Simulation summary

* W2Zr3 in I4/mmm, #139: HSE03 cell volume per atom 19.9 A^3/atom
* Ga3B3N4As2 in Amm2, #38: r2SCAN+rVV10 cell volume per atom 14.0 A^3/atom